- In1 Sn4 Sr1 [Immm, No. 71]: SCAN+rVV10 calculated E_gap 0.0 eV
- Mo3S2Se2Te2 [P3m1]: rev-vdW-DF2 formation energy per atom -0.6 eV/atom